{"compound": "trigonal NbTaTiN3", "space_group": "P3m1", "system": "pressure: 3 GPa", "method": "PET-OMat-S (machine-learned potential)", "volume [Å³/atom]": 10.4}
{"compound": "orthorhombic lanthanum yttriate", "space_group": "Imma", "system": "-2% isotropic strain within the (100) plane", "method": "HSE", "lattice constant a [Å]": 6.096, "lattice constant b [Å]": 8.502, "lattice constant c [Å]": 5.788, "density [g/cm³]": 6.107, "mean distance to the nearest neighbour [Å]": 2.233, "shortest distance from La to its first shell of neighbours [Å]": 2.270}
{"compound": "tetragonal Al2CuPSe2", "space_group": "I-4m2", "method": "DFT-LDA", "hole mass (harmonic mean over directions) [m_e]": 0.397}
{"compound": "tetragonal InHfMg2", "space_group": "P4/mmm", "method": "HSE", "bulk modulus [GPa]": 72}